crystal  case  functional  remark  result
β-Si3N4(0001) with 6.0 OH/nm² and 6.0 NH/nm²  reaction O-H* + MoO2Br2 → O-MoOBr2(OH)*, surface cell area 1.50 nm²  rev-vdW-DF2//r2SCAN+rVV10  not checked against measurements; the slab has a lower form  ΔE_r for forming the adsorbed products from the non-interacting reactants -0.36 eV
Cl + Te system (two neutral atoms in free space)  ΔE = E_pair − ΣE_atom, lowest electronic state identified  scalar-relativistic ωB97M-V  not checked against measurements  pair potential V(r) at r = 0.25 Å 9224.7 eV; pair potential V(r) at r = 0.3 Å 6155.8 eV; pair potential V(r) at r = 0.35 Å 4169.9 eV; pair potential V(r) at r = 0.4 Å 2928.7 eV; pair potential V(r) at r = 0.45 Å 2129.9 eV; pair potential V(r) at r = 0.5 Å 1596.8 eV